Crystal  Symmetry  Case  Functional  Remark  Result
Cu2SiS2Se  Imm2, no. 44  -  GGA-PBEsol  -  V/N 18.1 A^3/atom
ZrTiN2  Pmmn, no. 59  -  r²SCAN  -  density of states within about 0.2 eV of the Fermi energy 0.378 states/eV per atom
Hf2TiTe6  R-3, no. 148  -  mBEEF  doubtful: it includes the strain energy of another functional's geometry  formation enthalpy -0.82 eV per atom
SnCd3SeTe3  R3m  -  HSE  -  formation enthalpy -0.48 eV per atom
NaLa2InTe4  P2/m, no. 10  -  GGA-PBEsol  doubtful  ε_s 19.6
MgCd3Rh4Ge2  Cm  -  GGA-PBEsol  -  bulk elastic modulus 124 GPa
CsRbSi2H4  P1  -  GGA-PBEsol  -  formation enthalpy -0.14 eV per atom
LaCuGa2  R-3m, no. 166  -  HSE03  -  theoretical bandgap 0.00 eV
KSrSb  P4/nmm, no. 129  -  AM05  -  formation enthalpy -0.80 eV per atom
RuRh2Pt  I-4m2, no. 119  uniaxially strained by +1.5% along [001]  r²SCAN  -  lattice parameter a 3.799 Å; unit cell dimension c 7.818 Å; D_calc 14.78 g/cm^3; average nearest-neighbor distance ⟨d_NN⟩ 2.686 Å; minimum first-shell distance around Rh 2.686 Å; distance from Rh to its farthest first-shell neighbor 2.725 Å
ZnPbO3  R-3, no. 148  -  r2SCAN-L  doubtful: the gap is so narrow that the bands may be crossed or inverted  theoretical direct band gap 0.098 eV
ZrCdAg2  I-4m2, no. 119  -  r²SCAN  -  density of states within about 0.2 eV of the Fermi energy 0.402 states/eV per atom; Fermi-surface average of v_F 5.068 10⁵ m/s; orientationally averaged unscreened plasma frequency 3.907 eV; Drude plasma frequency for light polarized in the basal plane 3.895 eV; ω_p ∥ c 3.931 eV; orientation-averaged ρλ product 17.92 10⁻¹⁶ Ω m²
Ca3PdAs4  Immm, no. 71  -  GGA-PBEsol  doubtful  density of states within about 0.2 eV of the Fermi energy 0.273 states/eV per atom
GaAlAs2  P3m1, no. 156  -  GGA-PBEsol  -  Voigt–Reuss–Hill shear modulus 40.02 GPa; Young's modulus (Voigt–Reuss–Hill average) 101.0 GPa; stiffness matrix element C11 130.0 GPa; stiffness matrix element C12 47.57 GPa; stiffness matrix element C13 32.90 GPa
SrZnC2O6  R-3, no. 148  -  GGA-PBEsol  -  lowest optical phonon frequency at Γ (imaginary shown as negative) 82.17 cm^-1; average high-frequency dielectric constant 3.055; isotropically averaged refractive index n(λ → ∞) 1.748; n_e − n_o -0.216
SrZn5  F-43m, no. 216  -  GGA-PBEsol  -  D_calc 6.288 g/cm^3; average nearest-neighbor distance ⟨d_NN⟩ 2.823 Å; lattice parameter a 7.593 Å; Zn-site bond distance averaged over the first neighbor shell 2.883 Å